compound	symmetry	case	method	remark	result
adsorbed Ta monomer on compressively strained Al(111) (3%, biaxial)	-	-	r2SCAN+rVV10	the adatom is metastable, as it's lower once it enters or rearranges the surface	distance to the nearest Al atom (at its lowest site) 2.38 Å; height above the clean surface's outermost atom (at its lowest site) 1.68 Å; magnitude of its Hirshfeld spin moment (at its lowest site) 0.00 μB
intermediate in the aqueous cleavage of the Si-O bond of Si(SiH3)3-OH (a cluster model of silicon) by acid hydrolysis with H3O⁺	-	3 further explicit waters, etchant at 1 mol/L, associative path; at this point: adduct	ωB97M-V/SMD//B3LYP-D4	-	Si-O Wiberg bond order (bond to the leaving group) 0.27; intrinsic atomic orbital charge on the central Si 0.37 e; intrinsic atomic orbital charge on the leaving O -0.72 e
an extra Co atom in amorphous Nb2O5	-	charge +1, Fermi level at mid-gap, mean over cells' lowest sites	r2SCAN+rVV10 on r2SCAN geometries	not checked against measurements; a learned potential made the glass; an electronic state is unsure	solution energy (against bulk Co) -0.66 eV; solution energy (against a free Co atom) -5.55 eV
Ge at the coincidence interface of Rh(111) with β-Si3N4(0001)	-	one solute atom per 1.56 nm², matched at 25:3 surface cells, rotated by 30°, Si3N4 strained by 2% and 2%	RPBE	not checked against measurements; an idealized interface, with no sites tried inside the Si3N4	segregation energy from a substitutional site in bulk Rh (negative if bound) (most stable site) -0.84 eV
zinc-blende ZnS(110), with one H2S for each top Zn, a third of them split into SH and H	-	loss peak (mostly the S-H stretch of weakly hydrogen-bonded SH2 bonded to Zn; the higher in wavenumber of 2 such) in the infrared difference spectrum (after less before, reacting groups only, field normal to the surface, 20 cm-1 line width) of the step S-H* + SiMe3(NMe2) → S-SiMe3* + HNMe2, 1.2 nm² cell	r2SCAN+rVV10	the product may have lower forms	harmonic wavenumber 2445 cm-1
strontium and niobium co-doped HfO₂, antipolar orthorhombic phase (Pbca), at 6.25% and 12.5% of cation sites, respectively	-	fully relaxed Hf₂₆Nb₄Sr₂O₆₄ supercell, one special quasi-random structure	r2SCAN+rVV10	-	mean Bader charge of Nb 2.87 e; mean Bader charge of Hf 2.73 e; mean Bader charge of Sr 1.58 e; mean Bader charge of O -1.34 e
2×1 reconstruction of the clean Si(001) surface	-	reaction SnH4(g) → SnH3* + H* (dissociative adsorption) at neighbouring atoms of two dimers in one row (bare Ge and bare Ge), 2.36 nm² surface cell	transition-state theory on r2SCAN+rVV10	this method missed its lab check on barriers; a barrierless path may exist; a state with two lone dangling bonds may have a lower, spin-polarized form	log10 of the rate constant of crossing the barrier in s⁻¹ (from the adsorbed state, 400 °C) 9.5; log10 of the rate constant of crossing the barrier in s⁻¹ (from the adsorbed state, 600 °C) 10.0; log10 of the rate constant of crossing the barrier in s⁻¹ (from the adsorbed state, 800 °C) 10.4
amorphous Ga-Zn oxide (Ga:Zn = 1:2)	-	O atom (bonded to 1 Ga and 2 Zn; 2.59 Å from the defect) at interstitial H (charge -1; as H on metal; nearest metals Ga at 1.7 Å, Zn at 1.7 Å, Ga at 2.6 Å, Zn at 2.9 Å and Zn at 3.3 Å)	r²SCAN	such values missed their lab check; a learned potential made the glass; usually not the lowest form at this charge	quadrupole coupling C_Q of ¹⁷O 5.01 MHz; field-gradient asymmetry η 0.15
amorphous In-Ga-Zn oxide (In:Ga:Zn = 4:2:3)	-	12 O atoms (those within 4 Å of the defect) at an O vacancy (charge 0; the missing O was bonded to 1 In, 1 Ga and 2 Zn; nearest metals Ga at 1.5 Å, Zn at 1.7 Å, Zn at 2.1 Å, In at 2.4 Å and Zn at 3.4 Å)	r²SCAN	not checked against measurements; a learned potential made the glass	mean initial-state O 1s binding-energy shift (relative to the same atoms without the defect) 0.03 eV
the reaction SiCl3I* → SiCl3* + I* on Co/Si-terminated CoSi2(110)	-	-	r2SCAN+rVV10//rev-vdW-DF2	the same calculation in rev-vdW-DF2 missed its lab check	activation barrier from the adsorbed reactant 0.45 eV; energy of the transition state relative to the gas-phase reactant -0.36 eV
amorphous In-Ga-Zn oxide (In:Ga:Zn = 4:1:1)	-	O atom (of a hydroxyl; neighbours Ga at 1.92 Å (which has 5 O), In at 2.08 Å (5 O); H at 0.980 Å; 0.98 Å from the defect) at interstitial H (charge +1; as a hydroxyl; nearest metals Zn at 2.3 Å, Ga at 2.5 Å, In at 2.6 Å, In at 3.4 Å and In at 3.4 Å)	LAK on r2SCAN geometries	such values missed their lab check; a learned potential made the glass; includes a lasting rearrangement of the glass; the sign means little, as η is near 1	quadrupole coupling C_Q of ¹⁷O -6.17 MHz; field-gradient asymmetry η 0.75
Ga-Zn-O in the amorphous phase (Ga:Zn at. ratio 2:1)	-	O atom (bonded to 3 Ga; 2.88 Å from the defect) at interstitial H (charge -1; as H on metal; nearest metals Ga at 1.6 Å, Ga at 3.3 Å, Ga at 3.4 Å, Ga at 3.5 Å and Ga at 3.5 Å)	LAK on r2SCAN geometries	such values missed their lab check; a learned potential made the glass; usually not the lowest form at this charge	quadrupole coupling C_Q of ¹⁷O 5.08 MHz
otherwise H-passivated 4H-SiC(0001) surface with bilayer-high steps	-	reaction H(g) + NH2* → NH* + H2(g) (abstraction by a radical) at a surface C atom at a step's edge, H on an adjacent C, 2.62 nm² surface cell	transition-state theory on HSE06-D3(BJ)//r2SCAN+rVV10	r2SCAN+rVV10 missed its lab check on barriers	log10 of the rate of crossing the barrier in s⁻¹ (from the gas at 1 Torr, per free site, 1100 °C) 4.9; log10 of the rate of crossing the barrier in s⁻¹ (from the gas at 1 Torr, per free site, 1350 °C) 5.0; log10 of the rate of crossing the barrier in s⁻¹ (from the gas at 1 Torr, per free site, 1600 °C) 5.0
diamond-cubic Ge	Fd-3m	Sb on Ge's site next to Sn on Ge's site, at the measured lattice, charge +1	r²SCAN	such values missed their lab check; one k-point can split like atoms by about 0.3 eV	initial-state Ge 2p binding-energy shift from the perfect crystal (mean over 3 atoms 3.2 Å from the defect's centre) 0.10 eV; initial-state Ge 2p binding-energy shift from the perfect crystal (mean over 3 atoms 3.3 Å from the defect's centre) 0.43 eV; initial-state Ge 2p binding-energy shift from the perfect crystal (mean over 6 atoms 4.2 Å from the defect's centre) 0.25 eV; initial-state Ge 2p binding-energy shift from the perfect crystal (mean over 3 atoms 5.1 Å from the defect's centre, the lower in value of 2 sorts there) 0.15 eV; initial-state Ge 2p binding-energy shift from the perfect crystal (mean over 3 atoms 5.1 Å from the defect's centre, the higher in value of 2 sorts there) 0.21 eV
zinc-blende GaAs	F-43m	Pt on Ga's site, charge +1, spin 1, about Cs symmetry, nucleus: As with 1 Pt at 2.43 Å and 3 Ga at 2.46 to 2.50 Å, 2.43 Å from the atom with the most spin, mean of 2 alike	r2SCAN on HSE06 geometries	the ground state is unsure; sensitive to the k-mesh	quadrupole coupling eQVzz/h of ⁷⁵As 41.6 MHz; net spin on the atom (in its Voronoi cell) 0.179 electrons
clean InN(0001)-2×2 with In adatoms	-	reaction N2H4(g) → N2H3* + H* (dissociative adsorption; N2H3 goes to the In rest atom and H to the In adatom) at an adatom and the nearest rest atom (bare In and bare In), 1.30 nm² cell	HSE06-D3(BJ)//r2SCAN+rVV10	not checked against measurements; a structure isn't fully relaxed; its electronic state is in doubt; the surface has already gained unpaired spins	adsorption energy before reaction (negative if bound) -1.67 eV